orthorhombic BVO [Ama2] was studied in r2SCAN, where its density equals 5.04 g/cm³ and its energy above competing phases equals 155 meV/atom. Experimentally, BiVO4 (pucherite, Pbcn) has a density of 6.69 g/cm³. Within PBEsol, orthorhombic V3BO [Cmcm] is found to have a net magnetic moment of 0.00 μB/atom. SrCa3Pb2Sn2Po6Te2 [Fmmm] was studied in r2SCAN+rVV10, where its net magnetic moment equals 0.00 μB/atom. trigonal tantalum dioxyfluoride [P3_121] was studied in r2SCAN, where its shear modulus equals 76 GPa and its Young's modulus equals 190 GPa. Within r2SCAN, orthorhombic AuTaO4 [Imma] is found to have a calculated least direct gap of 1.12 eV. Within r2SCAN+U+rVV10, triclinic CoCrF7 [P1] is found to have a formation energy of -2.34 eV/atom. Within r2SCAN, Ta4Co8CuAl3 [Pm-3m] is found to have a density of 10.78 g/cm³, an energy above competing phases of 27 meV/atom, a cohesive energy of 5.64 eV/atom and a states at Fermi level of 0.26 per eV per atom. Within r2SCAN, rhombohedral MgZr(BO3)2 [R-3] is found to have a shear modulus of 82 GPa and a Young's modulus of 209 GPa.